Calculated properties

| Crystal | Case | Functional | Remark | I_IR lost per cell (one line of equal height) [km/mol] |
|---|---|---|---|---|
| low-cristobalite SiO2(101) (single-silanol coverage: 4.9 nm⁻²) | loss peak (mostly the antisymmetric C-H stretch of CH3 bonded to Si) in the infrared difference spectrum (after less before, reacting groups only, field normal to the surface, 20 cm-1 line width) of the step O-SiMe3* + ZrCp(NMe2)3 → O-Zr(C5H5)(NMe2)2* + SiMe3(NMe2) (earlier: SiMe3(NMe2) binds at O-H and loses NMe2 as HNMe2), cell covering 1.6 square nanometres | r2SCAN+rVV10 | not checked against measurements; the product may have lower forms | 13 |